Crystal	Space group	Theory	Remark	Formation energy [eV/atom]	measured
ordered MoS<sub>0.5</sub>Se<sub>1.5</sub>	P-3m1, no. 164	PBE+D3(BJ)	-	-0.75	-
In<sub>2</sub>B<sub>2</sub>N<sub>3</sub>P	P3m1, no. 156	DFT (LDA)	doubtful: it includes the strain energy of another functional's geometry	-0.04	-
Au8S	Immm	TPSS	doubtful: it includes the strain energy of another functional's geometry	0.32	-
ScCrB<sub>4</sub>	Pmmm, no. 47	DFT-PBE	-	-0.63	-
Mn<sub>2</sub>NiCuSb<sub>2</sub>	R3m, no. 160	PET-OMat-S (machine-learned potential)	-	-0.07	-
ReNBr	P-6m2	DFT-r2SCAN	doubtful: it includes the strain energy of another functional's geometry	0.60	-
HfAlN	Pmn21	PET-OMAD-S (machine-learned potential)	-	-0.81	-
Cr<sub>4</sub>Ir<sub>7</sub>Sn<sub>6</sub>	Im-3m, no. 229	DFT-PBE	-	0.07	-
Na<sub>2</sub>CdSn	P6<sub>3</sub>/mmc, no. 194	MACE-MPA-0 (machine-learned potential)	-	-0.20	-
ScBN<sub>2</sub>	Pna2<sub>1</sub>, no. 33	PET-OMAD-S (machine-learned potential)	-	-1.30	-
SbGaAl2N4	Pm	DFT-PBE	doubtful: it includes the strain energy of another functional's geometry	-0.53	-
ordered Sn<sub>0.5</sub>Ge<sub>0.5</sub>O<sub>2</sub>	Immm, no. 71	MACE-MPA-0 (machine-learned potential)	-	-1.76	-
FeCoNi<sub>2</sub>	Pmmm, no. 47	DFT-PBEsol	not the ground state	0.09	-
ZrP<sub>2</sub>S<sub>6</sub>	Fdd2, no. 43	DFT-PBEsol	-	-0.69	-
Pb<sub>2</sub>Sb<sub>2</sub>O<sub>5</sub>	P-3m1, no. 164	SevenNet-0 (machine-learned potential)	doubtful: it includes the strain energy of another functional's geometry	-0.94	-
ordered In<sub>0.25</sub>Ga<sub>0.75</sub>Se	P3m1, no. 156	DFT (LDA)	-	-0.53	-
Mn2NiAuSb2	R3m	PET-OMat-S (machine-learned potential)	-	-0.09	-
GeCuTe<sub>2</sub>	P4/mmm, no. 123	PET-OMat-S (machine-learned potential)	-	0.03	-
WTaIr<sub>2</sub>Co<sub>4</sub>	Amm2, no. 38	PET-OMat-S (machine-learned potential)	-	-0.29	-
stishovite (SiO<sub>2</sub>)	P4<sub>2</sub>/mnm, no. 136	DFT-PBE	-	-2.59	formation enthalpy = -3.0207 eV/atom (stishovite, 298 K)
TaNbN2	Imm2	DFT-PBE	-	-1.14	-
La<sub>2</sub>TiBiO<sub>6</sub>	R3, no. 146	DFT-PBE	-	-2.75	-
TaTi<sub>2</sub>VSi<sub>4</sub>	Pmm2, no. 25	BLYP	doubtful: it includes the strain energy of another functional's geometry	-0.11	-
Cr4C3N	Pm-3m	PET-OMat-S (machine-learned potential)	not the ground state	-0.01	-